Simulation summary

Sn atom dissolved interstitially in amorphous SiOCN with 11% H content, charge +1, mean over cells' lowest sites | r2SCAN (remark: the glass is a bond-switching model) | QTAIM charge of Sn: 0.91 e | total magnetic moment: 1 μ_B
iridium silicide (IrSi) [Pnma], Sn_i migration, axes b < a < c | r2SCAN | Bader charge on Sn in the most stable configuration: 0.96 e | local magnetic moment on Sn in the most stable configuration: 0 μ_B | ΔV_rel (ground state): 23.8 Å3 | shortest Sn-Ir distance in the lowest-energy state: 2.62 Å | shortest Sn-Si distance in the lowest-energy state: 2.83 Å